Within r²SCAN, the (100) face of tetragonal In₃Y₄Mg [#139] (13.1 Å thick film) is found to have a density of states within about 0.2 eV of the Fermi level of 0.796 states/eV per atom.
Within r²SCAN, a manganese atom occupying a copper lattice site in monoclinic AlCdCuTe₃ [#8] (site fraction 1/6) (remark: doubtful: the moment doesn't fit the electron count, so bands are partly filled on this k-mesh) is found to have a net spin moment of the cell of 4.25 μB and a largest spin moment on one atom of 4.444 μB.
Within HISS, tetragonal ordered Cd₀.₅Zn₀.₅O [#122] is found to have a theoretical widest gap near the Fermi level of 2.279 eV and a theoretical gap between filled and empty levels of 2.279 eV.
cubic IrFeTi₂ [#225] was studied in GGA-PBEsol, where its net magnetic moment equals 0.19 μB/atom.
Within r²SCAN, a sodium atom occupying an arsenic lattice site in cubic Cu₃AsS₄ [#215] (site fraction 1/4) is found to have a lattice constant a of 5.289 Å, a mean distance from the doped site to its 4 nearest neighbours of 2.630 Å and a change in volume per atom of 1.909 %.
Within PET-MAD-S 1.6 (machine-learned potential), the (11-20) surface of Zr2S [P-3m1] (3.5 Å film) is found to have a surface energy of 1.68 J/m2.
Within N12, a silicon atom occupying a germanium lattice site in skutterudite Pt₄SrGe₁₂ (site fraction 1/24) is found to have a density of states within about 0.4 eV of the Fermi level of 0.476 states/eV per atom.
rhombohedral Ge₆SiC [#160] was studied in r²SCAN, where its density of states within about 0.4 eV of the Fermi level equals 0.072 states/eV per atom.
monoclinic W₅NbTaAl [#6] was studied in GGA-PBEsol, where its longitudinal speed of sound in a polycrystal equals 4.973 km/s, its transverse speed of sound in a polycrystal equals 2.528 km/s and its elastic Debye temperature equals 334.7 K.
hexagonal Ir₆MoV [#187] was studied in MACE-MPA-0 (machine-learned potential), where its elastic constant C44 equals 173.1 GPa and its Poisson's ratio (Hill average) equals 0.268.
Within GGA-PBEsol, a neutral Ru-on-Y antisite in Y2RuNi3Ga4 [P-4m2] (30-atom cell) is found to have a density of states within about 0.4 eV of the Fermi level of 0.594 states/eV per atom.
The (100) face of rhombohedral AgNaF₂ [#166] (13.6 Å thick film) was studied in r²SCAN, where its surface energy equals 0.26 J/m2.
orthorhombic ZnMg₂O₃ [#36] was studied in MACE-MPA-0 (machine-learned potential), where its volume equals 12.2 Å³/atom.
Within SevenNet-0 (machine-learned potential), a gallium atom occupying a cobalt lattice site in orthorhombic Sn₃CoFe₂ [#65] (site fraction 1/6) is found to have a substitution energy of 0.45 eV.
Heusler InCu₂Ho was studied in r²SCAN, where its density of states within about 0.4 eV of the Fermi level equals 0.798 states/eV per atom, its spin polarisation near the Fermi level equals -58.45 % and its largest spin moment on one atom equals 3.970 μB.
Within GGA-PBEsol, Ca3ScCu3Au [I4/mmm] is found to have a volume of 20.6 Å³/atom.
The (0001) face of trigonal Cu₂Ni [#164] (6.1 Å thick film) was studied in GGA-PBEsol, where its work function equals 5.04 eV.
monoclinic InSb₃SeSTe₄ [#6] was studied in rev-vdW-DF2, where its volume equals 30.2 Å³/atom.
monoclinic ZnAgCuSr₂ [#8] was studied in DFT-LDA, where its density of states within about 0.4 eV of the Fermi level equals 0.564 states/eV per atom.
Within GGA-PBEsol, the (001) face of orthorhombic In₂PdZr [#63] (6.9 Å thick film) is found to have a surface energy of 1.58 J/m2.
An iron atom occupying a gallium lattice site (site 1 of 4) in monoclinic Ga₄In₂As₅Sb [#6] (site fraction 1/8) was studied in GGA-PBEsol (remark: doubtful: the moment doesn't fit the electron count, so bands are partly filled on this k-mesh), where its net spin moment of the cell equals 3.651 μB and its largest spin moment on one atom equals 2.868 μB.
The (110) surface of La5PSb4 [I4/mmm] (12.7 Å film) was studied in DFT-LDA (remark: doubtful: it includes the strain energy of another functional's geometry), where its surface energy equals 0.63 J/m2.
A neutral Pt vacancy (site 1 of 2) in MoVPt2Se8 [P2] (24-atom cell, from the pure elements) was studied in rVV10, where its formation energy equals 1.65 eV.
hexagonal ordered Ta₀.₇₅Nb₀.₂₅Co₃ [#187] was studied in r²SCAN+rVV10, where its density of states within about 0.4 eV of the Fermi level equals 0.858 states/eV per atom.